DFT results

[HSE06@PBE] monoclinic CsLuC2O6 (space group C2/c): calculated min. direct gap = 6.786 eV